Q: What does DFT (LDA) give for ordered Ga<sub>0.5</sub>In<sub>0.25</sub>Al<sub>0.25</sub>P (#156) (10% unlike-species pairs, P3m1 ordering) (remark: doubtful: it includes the strain energy of another functional's geometry)?
A: The configurational energy relative to the ordered P3m1 structure containing 40% unlike pairs is -1.288 meV atom⁻¹.

Task: estimate the MACE-MPA-0+D3(BJ) (machine-learned potential) result for Mg2CdZnO4 (P3m1) (P3m1 order with 20% unlike pairs).
Answer: configurational energy relative to the ordered P3m1 structure containing 40% unlike pairs 4.745 meV atom⁻¹